Computed values

NaKTeBr6 (space group P312) by r2SCAN (remark: without LO-TO splitting) -> top optical phonon 196 cm⁻¹